Co4NiGe10 in I4/mmm / SevenNet-l3i5 (machine-learned potential) (remark: without LO-TO splitting) / ω_max(Γ): 261 cm-1
Al3Ir in P63/mmc / DFT-r2SCAN / electronic DOS in a window of about ±0.2 eV centered on the Fermi energy: 0.269 states/eV per atom
tetragonal SnTiSr2O6 in P4/mmm, no. 123 / PW91 / atomic volume: 13.2 Å3/atom
monoclinic Sn2Zn3Pt3 in Pm, no. 6 / PET-OMat-S (machine-learned potential) / heat of formation: -0.38 eV atom⁻¹
orthorhombic TiBaO3, +1.5% uniaxial strain along [100] / GW (G0W0@PBE) / calculated lowest direct bandgap: 4.191 eV [experiment: unstrained TiBaO3 (tetragonal, P4mm): smallest direct gap = 3.13 eV (single crystal, 298 K, from k^2 extrapolation, optical absorption edge)]
hcp Rh in P63/mmc, +2.4% uniaxial strain along [11-20] / MEAM (force field) (remark: without LO-TO splitting) / ω_max(Γ): 318 cm-1
cubic Sb in Pm-3m, no. 221, started as Pm-3m / PET-MAD-S 1.6 (machine-learned potential) / bulk modulus B: 53 GPa [experiment: Sb (R-3m): bulk modulus = 40.4 GPa (piston-cylinder compression)]
Pt2GaSb in Pmn21, -1.2% biaxial strain in the (001) plane / DFT-PBEsol / atomic volume: 17.5 Å3/atom
TiSn2SSe5, sheet / DFT-r2SCAN (remark: doubtful) / electron affinity χ: 5.80 eV
Fe2Co3Ni3 in P-4m2 / DFT-PBEsol / heat of formation: -0.04 eV atom⁻¹
tetragonal VTaSe5 in I4mm, no. 107, at 3 GPa / DFT-PBEsol / atomic volume: 33.8 Å3/atom
CdI2-type PtSe2, +0.5% biaxial strain in the (0001) plane / DFT-r2SCAN / electronic DOS in a window of about ±0.2 eV centered on the Fermi energy: 0.194 states/eV per atom / Fermi velocity averaged over the Fermi surface: 4.738 10⁵ m/s